Computed values

Pt₃Ni₂Ag in P4/mmm, No. 123 / LDA (remark: doubtful) / average volume per atom: 13.5 Å^3/atom
Zr₂RhZn in Fm3̄m, No. 225 / HSE06 / average volume per atom: 18.1 Å^3/atom